compound & system & functional & substitution energy [eV] \\
\hline
wurtzite InP & In-site Al, 1 in 24 & r2SCAN & -0.7 \\